Computed values

Compound  Symmetry  Case  Method  Remark  Work function [eV]
Ni2GaBi (100)  #31  4.0 Å film  GGA-PBE  -  4.34
titanium(II) selenide (001)  #62  9.4 Å film  GGA-PBE  -  3.94
Au4Ag (001)  #71  7.4 Å film  PBE+D3(BJ)  -  5.00
BaMnAu2 (110)  #123  7.3 Å film  GGA-PBEsol  -  2.65
chromium metal  -  thin film exposing the (111) face, about 11 Å thick, with Co for the outermost Cr  r²SCAN  doubtful  3.87
ScZrGa2Ge2 (010)  #38  9.7 Å film  LDA  -  4.30
SrAlGe (11-20)  #187  8.6 Å film  r²SCAN+SOC  -  3.76
CuAl5  P2/m  (001) surface, 13.3 Å film  PW91  -  3.96